Ta2W3Mo2 (R-3m), (10-11) surface, 11.4 Å film by HSE06 hybrid DFT -> work function 3.91 eV
trigonal CaScPt2Ga2 (11-20) surface (P-3m1, trigonal), 8.7 Å thick by r2SCAN+SOC -> DOS near E_F (about ±0.2 eV) 0.610 states/eV per atom
orthorhombic Ag2Al6As3PTe4 (Fmm2, orthorhombic) by DFT-LDA (remark: doubtful: it includes the strain energy of another functional's geometry) -> ΔH_mix relative to AgAl3As2Te2 (P-4m2) and AgAl3P2Te2 (P-4m2) 0.894 meV/atom
Sc5As4Se (Immm), (010) surface, 8.1 Å film by HSE06 hybrid DFT -> DOS near E_F (about ±0.2 eV) 0.227 states/eV per atom
monoclinic Ca3Zn2Si4 (010) surface (C2/m, monoclinic), 8.2 Å thick by HSE12s (remark: doubtful: it includes the strain energy of another functional's geometry) -> surface formation energy 1.04 J m-2
tetragonal ordered Cd0.8Zn0.2S (I-4, tetragonal), Br_S center (next to 4 Cd), 1 in every 15 substituted by HSE06 hybrid DFT -> computed maximum bandgap in the neighbourhood of the Fermi energy 2.112 eV, computed E_LUMO − E_HOMO 0.000 eV
ZrNbCGe (P-3m1), (11-20) surface, 4.9 Å film by HSE06 hybrid DFT -> DOS near E_F (about ±0.2 eV) 0.527 states/eV per atom
tetragonal Ca6Sn2NF (I4/mmm, tetragonal), Ge_Sn center, 1 in every 6 substituted by r2SCAN meta-GGA -> energy of substitution 0.52 eV
Mg2FeGa3 (P63/mmc), neutral Mg-on-Fe antisite, 36-atom cell, from the pure elements by PET-OMat-S (machine-learned potential) -> defect formation energy 0.51 eV
HgSn3SbAs (P21/m), (100) surface, 8.7 Å film by BLYP (remark: doubtful) -> work function 3.87 eV
tetragonal HfTi3Nb2N6 (P4/mmm, tetragonal), Na_Hf center, 1 in every 4 substituted by MACE-MPA-0 (machine-learned potential) -> energy of substitution 2.24 eV
trigonal Ge2Si (P-3m1, trigonal), Al_Ge center (site 1 of 4), 1 in every 24 substituted by r2SCAN meta-GGA -> unit-cell parameter a 3.962 angstrom, c 19.32 angstrom, average distance from the dopant site to its 4 nearest neighbors 2.437 angstrom, change in average atomic volume 0.474 %
monoclinic Pb3S2Br2 (C2/m, monoclinic) by MACE-MPA-0 (machine-learned potential) (remark: without LO-TO splitting) -> ω_max(Γ) 209 1/cm
monoclinic Nb2V2B3 (C2/m, monoclinic) by PET-OMAD-S (machine-learned potential) -> formation enthalpy -0.37 eV per atom
triclinic Rh2Cu5 (P-1, triclinic), H_i^{×} center, Cu-rich environment, 28 atoms per supercell by r2SCAN+D3(BJ) (remark: doubtful: it includes the strain energy of another functional's geometry) -> defect formation energy -0.10 eV
monoclinic Nb3WMo2 (010) surface (Cm, monoclinic), 6.4 Å thick by optB88-vdW -> DOS near E_F (about ±0.2 eV) 1.113 states/eV per atom
rhombohedral Th2S2SeH2 (R-3m, rhombohedral) by PET-OMat-S+D3(BJ) (machine-learned potential) -> K_0 52 GPa
tetragonal TiTaMoAl (110) surface (P4mm, tetragonal), 4.6 Å thick by rev-vdW-DF2 -> DOS near E_F (about ±0.2 eV) 1.198 states/eV per atom
tetragonal SrMgIn3 (I-4m2, tetragonal) by DFT (PBEsol) -> DOS near E_F (about ±0.2 eV) 0.266 states/eV per atom
monoclinic RhSeI (P21/m, monoclinic) by DFT (PBEsol) -> computed electronic band gap 0.66 eV
alpha-AgGaO2 (R-3m), Pb substituting for Ag, 1 in 7 by DFT (PBEsol) (remark: doubtful) -> net spin magnetisation per cell 0.435 Bohr magnetons, maximum atom-resolved spin moment 0.036 Bohr magnetons
MnS (I-4m2), Cr substituting for Mn, 1 in 16 by v2-sregTM -> net spin magnetisation per cell 1 Bohr magnetons, maximum atom-resolved spin moment 4.153 Bohr magnetons
monoclinic Sc2CuGa2 (C2/m, monoclinic), V_Cu^{×} center, 30-atom supercell by r2SCAN meta-GGA -> DOS near E_F (about ±0.4 eV) 0.634 states/eV per atom
tetragonal La6ZnIn (I4/mmm, tetragonal) by HSE06 hybrid DFT -> DOS near E_F (about ±0.2 eV) 1.036 states/eV per atom